Calculated properties

| compound | symmetry | system | theory | relative energy taking the Immm atomic ordering with 48% unlike-species pairs as zero [meV atom⁻¹] |
|---|---|---|---|---|
| Pb5Sn2Te7 | Immm, #71 | Immm order with 29% unlike pairs | MACE-MPA-0 (machine-learned potential) | 0.649 |